Simulation summary

Calculations on the reaction MoOCl4 → MoOCl3* + Cl* on Ru(0001), with a full layer of H in fcc hollows (1.01 nm² cell, gas at 10 Pa) with transition-state theory on r2SCAN+rVV10 (remark: this method missed its lab check on sticking probabilities; another reaction may be faster; crowded by its periodic images; the adsorbed molecule is an ion; the saddle may be that of another motion) yield an Arrhenius activation energy of the reaction from the adsorbed state at 250 °C of 0.55 eV, a log10(ν / s⁻¹) of the reaction out of the adsorbed state at 250 °C of 12.6, a log10 of the first-order rate constant for reaction of the adsorbed species, in s⁻¹, at 250 °C of 7.3 and a log10 of the forward rate per site in s⁻¹ at 250 °C, ignoring the reverse reaction of 3.7.